According to PBEsol, Rh3 Ru4 Ti1 (space group Pmm2) has a near-Fermi-level density of states (DOS, window half-width ≈ 0.4 eV) of 0.934 states/eV per atom.